Calculated properties

According to r²SCAN, H(i) in AlAs (charge +1, Cs but nearly C3v symmetry, local vibrational mode: the 2nd highest of 6) (remark: may lie within the host's longitudinal optical band) has a harmonic frequency shift on replacing the defect's hydrogen with deuterium of -8.5 1/cm and a harmonic H/D frequency ratio with the defect's H replaced by D of 1.021.

At the r²SCAN level, Li(Zn)–N(O) in ZnO (charge -1, C3v symmetry, local vibrational mode: the highest of 4, 2-fold degenerate) (remark: its lab check passed, but had no case like this) shows a ν_harm(¹⁵N) − ν_harm(¹⁴N) for isotopic substitution of the defect N of -17.0 1/cm.

According to r²SCAN, B(Si)–V(C) in 4H-SiC (4H polytype, charge +1, C3v symmetry, local vibrational mode: the only one, mostly of atoms other than the defect's B, 2-fold degenerate, in a phonon gap) (remark: its lab check passed, but had no case like this) has a ¹¹B→¹⁰B isotope shift of the harmonic frequency for the defect's B atom of 2.0 1/cm.

At the r²SCAN level, C(Al)–Ca(Al) in alpha-Al2O3 (charge 0, C1 symmetry, local vibrational mode: the highest of 3, mainly a stretch of O-C) (remark: its lab check passed, but had no case like this) shows a change in harmonic wavenumber when the defect's carbon-12 atom is replaced by carbon-13 of -43.8 1/cm and a ¹⁶O → ¹⁸O isotope shift of the harmonic frequency for an O atom 1.25 Å from the defect C atom of -21.5 1/cm.

According to r²SCAN, B(Si)–Pt(Si) in Si (charge +1, C3v symmetry, local vibrational mode: the only one, 2-fold degenerate) has a ¹¹B→¹⁰B isotope shift of the harmonic frequency for the defect's B atom of 22.9 1/cm.

At the r²SCAN level, N(O)–Zr(Si) in quartz (SiO2) (space group P3221, no. 154) (charge +2, C1 symmetry, local vibrational mode: the only one, mainly a stretch of O-N) (remark: its lab check passed, but had no case like this; may lie within the host's longitudinal optical band) shows a ν_harm(¹⁵N) − ν_harm(¹⁴N) for isotopic substitution of the defect N of -24.5 1/cm and a ¹⁶O → ¹⁸O isotope shift of the harmonic frequency for an O atom 1.33 Å from the defect N atom of -27.0 1/cm.

At the r²SCAN level, H(i) in cubic In2O3 (charge +1, C1 symmetry, local vibrational mode: the 2nd highest of 4, a bend or wag of H across its bond to O) shows a harmonic frequency shift on replacing the defect's hydrogen with deuterium of -286.6 1/cm and a harmonic H/D frequency ratio with the defect's H replaced by D of 1.382.

According to r²SCAN, Si(Ga)–H(i) in CuAu-I ordered InGaAs2 (In and Ga in alternate (001) planes (the real alloy is mostly random), charge 0, Cs symmetry, local vibrational mode: the 4th highest of 5) has a Δω_harm (²⁸Si→³⁰Si at defect Si) of -10.3 1/cm.

At the r²SCAN level, Al on Ga's site next to interstitial H in wurtzite GaN (space group P63mc) (charge -1, Cs symmetry, local vibrational mode: the 2nd highest of 6) shows a harmonic frequency shift on replacing the defect's hydrogen with deuterium of -410.8 1/cm and a harmonic H/D frequency ratio with the defect's H replaced by D of 1.382.

At the r²SCAN level, Sn(Hf)–N(i) in m-HfO2 (charge +1, C1 symmetry, local vibrational mode: the only one) (remark: its lab check passed, but had no case like this) shows a ν_harm(¹⁵N) − ν_harm(¹⁴N) for isotopic substitution of the defect N of -15.0 1/cm and a ¹⁶O → ¹⁸O isotope shift of the harmonic frequency for an O atom 1.45 Å from the defect N atom of -15.9 1/cm.

According to r²SCAN, C(Si)–P(Si) in beta-Si3N4 (space group P63/m, no. 176) (charge -1, C1 symmetry, local vibrational mode: the highest of 5, mainly a stretch of N-P) has an isotopic shift in harmonic frequency on replacing ¹⁴N with ¹⁵N at a site 1.54 Å from the defect's P of -33.3 1/cm.

According to r²SCAN, Si on Zr's site next to interstitial O in monoclinic ZrO2 (space group P21/c) (charge 0, at a 3-fold site of O, C1 symmetry, local vibrational mode: the 2nd highest of 2, mainly a stretch of O-Si) (remark: its lab check passed, but had no case like this; the structure may be metastable in r2SCAN) has a change in harmonic vibrational frequency upon ¹⁸O labeling of the ¹⁶O atom of the defect of -2.9 1/cm, a Δω_harm (²⁸Si→³⁰Si at defect Si) of -4.5 1/cm and a ¹⁶O → ¹⁸O isotope shift of the harmonic frequency for an O atom 1.66 Å from the defect Si atom of -36.2 1/cm.

According to r²SCAN, H(i)–O(i) in β-Ga2O3 (charge +1, at a 3-fold site of O, C1 symmetry, local vibrational mode: the 3rd highest of 4, mainly a stretch of O-O) (remark: its lab check passed, but had no case like this) has a harmonic frequency shift on replacing the defect's hydrogen with deuterium of -2.1 1/cm, a harmonic H/D frequency ratio with the defect's H replaced by D of 1.002, a change in harmonic vibrational frequency upon ¹⁸O labeling of the ¹⁶O atom of the defect of -30.3 1/cm and a harmonic mode shift Δν upon ¹⁸O labeling of one ¹⁶O site 1.43 Å away from the defect O of -25.8 1/cm.

At the r²SCAN level, Al(Zn)–O(i) in monoclinic InGaZnO4 (space group P2/m, no. 10) (Ga and Zn ordered in rows, charge +1, C1 symmetry, local vibrational mode: the 3rd highest of 4) (remark: its lab check passed, but had no case like this; may lie within the host's longitudinal optical band) shows a change in harmonic vibrational frequency upon ¹⁸O labeling of the ¹⁶O atom of the defect of -5.9 1/cm.

At the r²SCAN level, B(Si)–H(i) in tetragonal HfSiO4 (space group I41/amd, no. 141) (charge 0, C1 symmetry, local vibrational mode: the 3rd highest of 4) (remark: its lab check passed, but had no case like this; may lie within the host's longitudinal optical band) shows a ¹¹B→¹⁰B isotope shift of the harmonic frequency for the defect's B atom of 28.5 1/cm.

At the r²SCAN level, C(P)–H(i) in InP (charge 0, C3v symmetry, local vibrational mode: the 2nd highest of 4, a bend or wag of H across its bond to C, 2-fold degenerate) shows a change in harmonic wavenumber when the defect's carbon-12 atom is replaced by carbon-13 of -5.7 1/cm.